| formula | case | theory | remark | result |
|---|---|---|---|---|
| β-Si3N4(0001) with 6.0 OH and 6.0 NH per nm² | ordered monolayer of the silanetriol C6H8O3Si (O-H* + R-Si(OH)3 → O-Si(OH)2R* + H2O, R = phenyl), 2 molecules per nm², 1 per cell | rev-vdW-DF2 | not checked against measurements; the silanes aren't cross-linked | reaction energy per molecule (from the uncoated surface and the gas, negative if favourable) -0.97 eV; reaction energy per area (from the uncoated surface and the gas, negative if favourable) -1.9 eV/nm² |
| gas-phase reaction SiCl3N(C(CH3)(NCH(CH3)2))(CH(CH3)2) → SiCl3NHCH(CH3)2 + CH3CH(CH3)NCCH2 | - | rev-vdW-DF2//PBE0-D3(BJ) | not checked against measurements | reaction enthalpy at 298 K 132.2 kJ/mol |
| Ge(100)-(2×1), with one H on each dimer atom | etch step (*Ge)2(*GeH)GeF + H2O(g) → (*Ge)2GeF(OH) + *GeH2 (H2O breaking the Ge-Ge dimer bond), 1.28 nm² cell | rev-vdW-DF2//r2SCAN+rVV10 | not checked against measurements | adsorption energy before reaction (negative if bound) -0.34 eV; reaction energy (from the separated reactants to the product) -0.19 eV |
| clean Rh(111) | C atom (bonded to 2 H and 2 C) of intact adsorbed EtCOOH, 1.01 nm⁻² coverage | PBEsol ΔSCF on r2SCAN+rVV10 geometries | not checked against measurements; the hole is probably overscreened in this small cell; a charge-transfer final state, so the main line may lie higher | core-level C 1s binding-energy shift (relative to C bonded to 2 H and 2 C in gaseous EtCOOH, after adding the adsorbate-free surface's work function) -0.47 eV |
| thermal ALD of NiSi on Ni/Si-terminated NiSi(111) from Ni(dmap)2, then SiCl4, then H2 | doses: 10 Pa for 2 s then 100 Pa for 10 s then 100 Pa for 10 s, with 5 s purges, dmap: 1-dimethylamino-2-propoxide | a mean-field microkinetic model on optB88-vdW//rev-vdW-DF2 (worse than guessing on published processes) | this model missed its lab check; the precursor already loosens a ligand as it lands; the model has no sink for the precursor's carbon, so any that stays limits growth; saturation is unsure, as dense layers rebuild the surface; self-limited growth, off the film's composition, with solid SiO2 favoured | net Ni growth per cycle (400 °C) 1.4 atoms/nm²; net Si growth per cycle (400 °C) 0.00 atoms/nm² |
| amorphous In-Ga-Zn-O (In:Ga:Zn = 10:1:1) | O atom (bonded to 4 In; 2.87 Å from the defect) at interstitial H (charge -1; as H on metal; nearest metals In at 1.8 Å, In at 2.1 Å, Ga at 2.9 Å, In at 3.6 Å and In at 3.7 Å) | HSE06 on r2SCAN geometries | such values missed their lab check; a learned potential made the glass; usually not the lowest form at this charge; the sign means little, as η is near 1 | quadrupole coupling C_Q of ¹⁷O -2.27 MHz |
| reaction Al(C2H5)3* → Al(C2H5)2* + C2H5* on Al/Ni-terminated NiAl(110) precovered with 4.3 CO per nm² | simulation cell of 0.94 nm² in the surface plane | rev-vdW-DF2 | this method missed its lab check on clean surfaces' barriers; it may split as it lands | activation barrier from the adsorbed reactant 0.16 eV |
| the first transition state in the aqueous cleavage of the Si-O bond of Si(OH)3-OSiH3 (a cluster model of SiO2) by F⁻ | 1 further explicit water, etchant at 1 mol/L, associative path; at this point: Si-F forms | ωB97M-V/SMD//B3LYP-D4 | - | Si-O Wiberg bond order (bond to the leaving group) 0.63; intrinsic atomic orbital charge on the central Si 1.91 e; intrinsic atomic orbital charge on the leaving O -1.04 e; Si-F Wiberg bond order (forming bond) 0.21 |